First-principles data

Bi2Te4O11(001) slab (P2_1/c), O-terminated, with half a layer of Te4O2 and O beneath, from the bulk band edges
functional: HSE06
electron affinity: 1.9 eV

magnesium cobalt sulfide (MgCo2S4) (Fd-3m), (110) surface, MgCoS2-terminated, with S beneath, from the bulk band edges
functional: HSE06
electron affinity: 3.8 eV